According to r²SCAN, tantalum niobium nitride (TaNbN2) (P-6m2, #187) has a shear modulus of 244 GPa and a Young's modulus of 593 GPa.